A surface N atom (bonded to 2 H and Si, and to Zn of the adsorbate; donating 2 H bonds to N; level with the adsorbate-free surface's top heavy atom) beside intact adsorbed ZnEt2 on β-Si3N4(10-10) with 4.5 NH2 and 4.5 NH per nm² (coverage 0.76 per nm²) was studied in HSE06 ΔSCF on r²SCAN+rVV10 geometries (remark: its lab check passed, but had no case like this), where its BE(N 1s) relative to E_vac of the surface prior to adsorption (single-line experimental calibration) equals 402.43 eV and its N 1s relative binding energy (substrate line set to zero) equals 1.03 eV.
Within RPBE ΔSCF on r²SCAN+rVV10 geometries, an N atom (bonded to 2 C and Si, and to Cu of the surface) of intact adsorbed SiH2(NEt2)2 on bare Cu(111) (coverage 0.67 per nm²) (remark: its lab check passed, but had no case like this) is found to have an E_B(N 1s) (E_F = 0, calibrated to one experimental line) of 398.66 eV.